Pb3Sn2HgTe6 (space group No. 12) by DFT-PBEsol -> density of states within about 0.4 eV of the Fermi level 0.276 states/eV per atom, shear modulus (Hill average) 18.77 GPa, Young's modulus (Hill average) 49.64 GPa, Poisson's ratio (Hill average) 0.322, longitudinal speed of sound in a polycrystal 2.986 km/s, transverse speed of sound in a polycrystal 1.530 km/s
Nb3VCr2Co2 (space group No. 42) by DFT-PBEsol -> density of states within about 0.4 eV of the Fermi level 1.035 states/eV per atom
WS3 (space group No. 113) by DFT (LDA) -> density of states within about 0.4 eV of the Fermi level 0.625 states/eV per atom
Ba2CuNi3P8 (space group No. 115) by AM05 -> density of states within about 0.4 eV of the Fermi level 0.318 states/eV per atom
BaTa4O6 (space group No. 123) by DFT-HSE06 -> density of states within about 0.4 eV of the Fermi level 0.131 states/eV per atom
Co9ZnGa2 (space group No. 123), (001)-plane biaxial strain: -1.5% by TM (remark: doubtful: the cells may be in different spin or electronic states, so their differences needn't come from the stated change) -> density of states within about 0.4 eV of the Fermi level 1.211 states/eV per atom, spin polarisation near the Fermi level -80.00 %
CoAuAgSn2 (space group No. 156), nonmagnetic calculation by DFT-PBEsol -> density of states within about 0.4 eV of the Fermi level 0.459 states/eV per atom, energy relative to the ferromagnetic start 0.11 meV per Co atom
La4Bi3Te (space group No. 13) by mBEEF -> density of states within about 0.4 eV of the Fermi level 0.387 states/eV per atom
Hf3V2Se9Te (space group No. 156) by DFT-r2SCAN -> density of states within about 0.4 eV of the Fermi level 0.323 states/eV per atom, spin polarisation near the Fermi level 69.32 %, largest spin moment on one atom 1.487 μB
CuNiAl12 (space group No. 148) by DFT-PBEsol -> density of states within about 0.4 eV of the Fermi level 0.399 states/eV per atom
Ti2TaMoGeSi (space group No. 6) by MS0 -> density of states within about 0.4 eV of the Fermi level 0.640 states/eV per atom
Nb2Ti3S2Se8 (space group P3m1), on the lattice of Nb2Sn3S2Se8 by MVS -> density of states within about 0.4 eV of the Fermi level 0.574 states/eV per atom
NbWS3Se (space group P3m1) by LAK -> density of states within about 0.4 eV of the Fermi level 0.368 states/eV per atom
In4SiS3 (space group Fmmm) by HISS+SOC -> density of states within about 0.4 eV of the Fermi level 0.207 states/eV per atom
NbMnNi2 (space group I4/mmm), spins 120° spiral by DFT-HSE06 -> density of states within about 0.4 eV of the Fermi level 0.467 states/eV per atom, largest spin moment on one atom 3.445 μB
Nb16AgAu (space group C2/m) by DFT-HSE06 -> density of states within about 0.4 eV of the Fermi level 0.756 states/eV per atom